Simulation summary

crystal & symmetry & system & theory & result \\
\hline
orthorhombic Y3CSb & Cmcm & - & r²SCAN & calculated band gap 0.00 eV \\
monoclinic Cu3YBa6O11 & Cm & - & r²SCAN & nearest neighbours (Cu–O) 1.81 Å; nearest neighbours (Y–O) 2.06 Å; nearest neighbours (Ba–O) 2.57 Å \\
monoclinic SnAl2OBr6 & P21/c & 119Sn Mössbauer resonance & r²SCAN+rVV10 & isomer shift against CaSnO3 or SnO2 (Sn) 3.95 mm/s; quadrupole splitting (Sn) 0.88 mm/s; field gradient Vzz (Sn) -10.1 ×10²¹ V/m²; field gradient's asymmetry (Sn) 0.55 \\
monoclinic SrWO4 (strontium tungstate) & P21/c & - & r²SCAN & mean Bader charge (Sr) 1.71 e; mean Bader charge (W) 2.91 e; mean Bader charge (O) -1.15 e \\
orthorhombic InNaCs2P2 & Ibam & - & r²SCAN+rVV10 & band centre from the valence band top (filled shells, P 3p) -1.25 eV \\
monoclinic RbPaB2O6 & C2/c & - & r²SCAN+SOC & r2SCAN gap with the coupling 3.35 eV \\
trigonal NpAc3P2N8 & P-3m1 & - & r²SCAN & volume 14.7 Å³ per atom \\
monoclinic Sc6Sb2AsSe3 & C2/m & - & r²SCAN & interband ε2 (3 eV) 9.4; interband ε2 (5 eV) 8.3 \\
monoclinic PtRh3Zr4 & Pm & - & r²SCAN & formation energy -0.94 eV per atom \\
MgV2O2(BO3) & Pbam & - & r²SCAN+U & energy above hull 0.0 meV/atom; density 4.14 g/cm³ \\
hexagonal Al2Pd3Hf3 & P63/mcm & - & r²SCAN & formation energy -0.74 eV per atom \\
rhombohedral CrKSe2 & R-3m & - & r²SCAN & formation energy -1.13 eV per atom \\
anti-ThCr2Si2-type BiLa2O2 & - & - & r²SCAN & plasma frequency 4.15 eV; rms Fermi velocity 10.1 ×10⁵ m/s; resistivity times mean free path 28.7 ×10⁻¹⁶ Ω m²; lowest plasma frequency 0.17 eV; highest plasma frequency 5.09 eV; resistivity times mean free path along best axis 19.1 ×10⁻¹⁶ Ω m² \\
BiGa2Al(BO3)4 & C2 & - & r²SCAN & calculated least direct gap with spin-orbit coupling 3.58 eV \\
C6H8MnN10O2 & Aea2 & - & r²SCAN+rVV10 shifted to the HSE06 gap & onset of direct absorption at 1 per μm 4.80 eV; calculated onset above band gap 0.50 eV; onset of direct absorption at 10 per μm 5.89 eV; direct absorption at 589 nm 0.00 per μm; efficiency of an ideal solar cell 0.5 μm thick by direct absorption 0.0 % \\
orthorhombic Ca3O6As & Cmc21 & - & r²SCAN & distance to the next valence band of its spin 0.02 eV \\